Simulation summary

DFT-r2SCAN gives Mg₂HfRh₄Sn (space group P4/mmm) an interband ε_2 at 0.5 eV of 42, an interband ε_2 at 0.75 eV of 27, an interband ε_2 at 1 eV of 25, an interband ε_2 at 1.25 eV of 25, an interband ε_2 at 1.5 eV of 22 and an interband ε_2 at 2 eV of 20.
DFT-r2SCAN gives RbNa₆Hg₄ (space group P-6m2) an interband ε_2 at 0.5 eV of 76, an interband ε_2 at 0.75 eV of 54, an interband ε_2 at 1 eV of 39, an interband ε_2 at 1.25 eV of 23, an interband ε_2 at 1.5 eV of 16 and an interband ε_2 at 2 eV of 6.0.
r2SCAN+rVV10 gives AuTe₂Cl (space group Cmcm) an interband ε_2 at 0.5 eV of 6.7, an interband ε_2 at 0.75 eV of 8.0, an interband ε_2 at 1 eV of 19, an interband ε_2 at 1.25 eV of 19, an interband ε_2 at 1.5 eV of 12 and an interband ε_2 at 2 eV of 17.
DFT-r2SCAN predicts that Sc3RuGe3 (space group C2/m) has an interband ε_2 at 0.5 eV of 56, an interband ε_2 at 0.75 eV of 37, an interband ε_2 at 1 eV of 30, an interband ε_2 at 1.25 eV of 21, an interband ε_2 at 1.5 eV of 15 and an interband ε_2 at 2 eV of 14.
DFT-r2SCAN gives Co₂NiSb₆ (space group P-31m) an interband ε_2 at 3 eV of 20 and an interband ε_2 at 5 eV of 6.6.
DFT-r2SCAN gives Sr₂Ag₅Ga₂ (space group P4/mmm) an interband ε_2 at 3 eV of 6.9 and an interband ε_2 at 5 eV of 3.6.
DFT-r2SCAN predicts that TaRuRhIn (space group F-43m) has an interband ε_2 at 3 eV of 29 and an interband ε_2 at 5 eV of 12.
DFT-r2SCAN gives Ag₃Au₂Zn₄ (space group C2/m) an interband ε_2 at 0.5 eV of 78, an interband ε_2 at 0.75 eV of 31, an interband ε_2 at 1 eV of 12, an interband ε_2 at 1.25 eV of 5.9, an interband ε_2 at 1.5 eV of 3.3 and an interband ε_2 at 2 eV of 1.4.
DFT-r2SCAN gives SrPdAu₄ (space group F-43m) an interband ε_2 at 0.5 eV of 0.07, an interband ε_2 at 0.75 eV of 9.8, an interband ε_2 at 1 eV of 67, an interband ε_2 at 1.25 eV of 59, an interband ε_2 at 1.5 eV of 29 and an interband ε_2 at 2 eV of 12.
DFT-r2SCAN gives ScRh₃Ga₂ (space group Cmmm) an interband ε_2 at 3 eV of 15 and an interband ε_2 at 5 eV of 14.
DFT-r2SCAN gives Ca3Al2Ge2 (space group C2/m) an interband ε_2 at 3 eV of 13 and an interband ε_2 at 5 eV of 6.2.
DFT-r2SCAN gives NbFeCoAl (space group F-43m) an interband ε_2 at 3 eV of 24 and an interband ε_2 at 5 eV of 8.4.
DFT-r2SCAN predicts that Ba₅Ge₄ (space group C2/m) has an interband ε_2 at 3 eV of 12 and an interband ε_2 at 5 eV of 6.1.
r2SCAN+rVV10 predicts that SrLaPd₂Sb₂ (space group P6₃/mmc) has an interband ε_2 at 0.5 eV of 23, an interband ε_2 at 0.75 eV of 15, an interband ε_2 at 1 eV of 8.8, an interband ε_2 at 1.25 eV of 13, an interband ε_2 at 1.5 eV of 13 and an interband ε_2 at 2 eV of 13.
DFT-r2SCAN predicts that NbCoRhGa (space group F-43m) has an interband ε_2 at 0.5 eV of 0.18, an interband ε_2 at 0.75 eV of 2.2, an interband ε_2 at 1 eV of 14, an interband ε_2 at 1.25 eV of 27, an interband ε_2 at 1.5 eV of 24 and an interband ε_2 at 2 eV of 25.
DFT-r2SCAN predicts that BiInNbO₆ (space group P4₂nm) has an interband ε_2 at 0.5 eV of 11, an interband ε_2 at 0.75 eV of 0.81, an interband ε_2 at 1 eV of 0.01, an interband ε_2 at 1.25 eV of 0.08, an interband ε_2 at 1.5 eV of 0.40 and an interband ε_2 at 2 eV of 2.9.
DFT-r2SCAN predicts that Zr₃PdPt₂ZnAl₂ (space group Amm2) has an interband ε_2 at 3 eV of 13 and an interband ε_2 at 5 eV of 12.
DFT-r2SCAN gives ScCu₅Ga₇ (space group Imm2) an interband ε_2 at 3 eV of 18 and an interband ε_2 at 5 eV of 7.2.
DFT-r2SCAN gives YAg₆Zn₆ (space group Immm) an interband ε_2 at 3 eV of 7.6 and an interband ε_2 at 5 eV of 5.6.
DFT-r2SCAN gives ScAg₂Ga (space group P6₃/mmc) an interband ε_2 at 3 eV of 12 and an interband ε_2 at 5 eV of 6.5.
DFT-r2SCAN predicts that Mn5FeCo4 (space group P4/mmm) has an interband ε_2 at 0.5 eV of 96, an interband ε_2 at 0.75 eV of 56, an interband ε_2 at 1 eV of 37, an interband ε_2 at 1.25 eV of 26, an interband ε_2 at 1.5 eV of 21 and an interband ε_2 at 2 eV of 17.
DFT-r2SCAN predicts that Mg₂NiPdAs₂ (space group Ibam) has an interband ε_2 at 0.5 eV of 51, an interband ε_2 at 0.75 eV of 34, an interband ε_2 at 1 eV of 21, an interband ε_2 at 1.25 eV of 14, an interband ε_2 at 1.5 eV of 6.4 and an interband ε_2 at 2 eV of 4.0.
DFT-r2SCAN predicts that ZrFeCoP₂ (space group I-4m2) has an interband ε_2 at 3 eV of 14 and an interband ε_2 at 5 eV of 11.
DFT-r2SCAN predicts that Mg₂InGa₈ (space group P4/mmm) has an interband ε_2 at 3 eV of 8.7 and an interband ε_2 at 5 eV of 1.9.